Computed values

[r2SCAN] double perovskite Ca2MgWO6, (010) surface, 11.1 Å thick film: IP = 5.8 eV
[PBEsol] SrYO (P-1), neutral strontium vacancy defect (Vac_Sr) (12-fold site), 36-atom host supercell, chemical potentials taken from the elemental phases: formation enthalpy = 1.1 eV
[r2SCAN] Si3C (R3), boron incorporated on the carbon sublattice (B_C) (site 3 of 3), 1 out of 12: lattice parameter along the a axis = 5.971 Å, c = 17.24 Å, mean shortest interatomic distance from the doping site = 1.729 Å, volume change per atom = 0.627 %
[TASK] Ga4Ge4TeS3 (Pm): electron band mass = 0.21 m_e
[HSE06] RhPt3In (Cmcm), (001) surface, 7.9 Å thick film: density of electronic states g(E) within roughly 0.2 eV on either side of the Fermi level = 0.547 states/eV per atom
[r2SCAN] Sr2Pd4Zn5 (Fmmm), neutral palladium vacancy defect (Vac_Pd), 33-atom simulation cell: density of electronic states g(E) within roughly 0.4 eV on either side of the Fermi level = 0.357 states/eV per atom
[HSE06] SiBiTe3, tin incorporated on the bismuth sublattice (Sn_Bi) in a sheet, 25% Sn doping: work function = 5.2 eV
[BEEF-vdW] Sr2HgP2 (Cmc21): VRH shear modulus G = 24.44 GPa, VRH-averaged elastic modulus E = 61.27 GPa, polycrystalline Poisson's ratio ν (Hill average) = 0.254
[PBEsol] YZrBi (I4/mmm), (100) surface, 8.5 Å thick film: density of electronic states g(E) within roughly 0.2 eV on either side of the Fermi level = 1.388 states/eV per atom
[PBEsol] InGaAl2P4 (Amm2), lead incorporated on the indium sublattice (Pb_In), 1 out of 4: ΔE_sub = 1.7 eV
[PBEsol] AgAuSn (F-43m), (110) surface, 11.3 Å thick film (remark: doubtful): density of electronic states g(E) within roughly 0.2 eV on either side of the Fermi level = 0.457 states/eV per atom
[GAM] ordered MgIn0.5Ga0.5 (P4/mmm): density of electronic states g(E) within roughly 0.4 eV on either side of the Fermi level = 0.380 states/eV per atom
[PBEsol] La2AgZn3Ga4 (P-4m2), neutral Zn vacancy (4-fold site), 30-atom cell: density of electronic states g(E) within roughly 0.4 eV on either side of the Fermi level = 0.469 states/eV per atom
[r2SCAN] BeZnTe2, (010)-oriented slab, approximately 8 Å in thickness, {11-20}-oriented in the parent hexagonal frame, sulfur in place of the outermost tellurium: IP = 5.8 eV
[PBE0-1/3] kesterite Cu2ZnSnSe4 (remark: doubtful): calculated widest gap in the density of states around EF = 1.993 eV; vs experimental value: band gap = 1.0 eV (direct)
[BEEF-vdW] WCu4 (Pm), neutral Cu-on-W antisite (14-fold site), 30-atom cell: density of electronic states g(E) within roughly 0.4 eV on either side of the Fermi level = 0.536 states/eV per atom
[r2SCAN+SOC] CaIrInGa2Al (Pmma): density of electronic states g(E) within roughly 0.4 eV on either side of the Fermi level = 0.258 states/eV per atom
[WC] Co2Ga3 (P-3m1), neutral native gallium interstitial (Ga_i), 30-atom simulation cell: density of electronic states g(E) within roughly 0.4 eV on either side of the Fermi level = 0.623 states/eV per atom
[r2SCAN] Cu3PS2Se2 (Pmn21), bromine incorporated on the selenium sublattice (Br_Se) (site 1 of 2), 1 out of 8: lattice parameter along the a axis = 7.336 Å, unit-cell parameter b = 6.676 Å, c = 6.215 Å, average distance from the impurity site to the 4 nearest atoms = 2.598 Å, volume change per atom = 1.698 %
[r2SCAN] Y2Sc4Sn3O2 (I4/mmm), (101) surface, 8.5 Å thick film: IP = 2.9 eV
[PBEsol] ordered Ge1.25Si1.75C (P1), neutral germanium vacancy defect (Vac_Ge) (site 1 of 5), 32-atom simulation cell: density of electronic states g(E) within roughly 0.4 eV on either side of the Fermi level = 0.184 states/eV per atom
[MGGAC] Mg3V2O8 (R-3m): calculated bandgap = 3.8 eV; vs experimental value: Mg3V2O8 (Cmce): optical gap = 3.85 eV (fundamental absorption boundary, optical absorption)
[r2SCAN+D3(BJ)] ordered Hf0.5Ti0.5Te3 (P1): volume = 28 Å^3/atom
[r2SCAN+rVV10] ScFeCo2Sb2 (Pmn21), Rh substituting for Co (next to 1 Fe, 4 Sb and 3 Sc), 1 in 8 (remark: doubtful: it includes the strain energy of another functional's geometry): ΔE_sub = -0.9 eV
[optB88-vdW] BaCaBiBr (R-3m), (10-11) surface, 9.0 Å film: calculated bandgap = 1.5 eV
[sX-LDA] ordered Rb0.5Na2.5As (Immm), (010) surface, 4.5 Å thick film: IP = 2.9 eV
[HSE03] MgCuAs (P3m1), (11-20) surface, 8.2 Å thick film: electron affinity (EA) = 4.0 eV
[HSEsol] Zr2TiRuN4 (P21/m): density of electronic states g(E) within roughly 0.4 eV on either side of the Fermi level = 0.184 states/eV per atom
[HISS] Cd3S2Se (Immm): calculated widest gap in the density of states around EF = 1.088 eV, calculated gap between the highest occupied and lowest unoccupied levels = 1.088 eV
[HSE06] BaIn3Bi (I4mm) (remark: doubtful: it includes the strain energy of another functional's geometry): formation energy = -0.4 eV atom⁻¹
[vdW-DF2] MoCo2, (001)-oriented slab, film thickness ca. 8 Å, {0001} surface in the underlying hexagonal setting, Ni substitution at the outermost Co positions: magnetization M = 0.0 μ_B/atom
[SevenNet-0 (machine-learned potential)] Ag2Ge4As3P3 (P1): volume = 23 Å^3/atom